DFT results

Within optB86b-vdW, the (110) tetragonal InAgLa<sub>4</sub> surface [P4/mmm, #123] (thickness t = 11.1 Å) is found to have a work function of 3.28 eV.
The (100) surface of Ba4Sr4Ca5 [I4/m] (22.2 Å film) was studied in r²SCAN+D3(BJ), where its work function equals 2.32 eV.
Within AM05, the (11-20) trigonal Co<sub>2</sub>RhLa<sub>6</sub> surface [P-31m, #162] (thickness t = 13.9 Å) is found to have a work function of 1.81 eV.
The (100) surface of Hf2NiZnN [P4/nmm] (10.2 Å film) was studied in DFT (r2SCAN), where its work function equals 3.83 eV.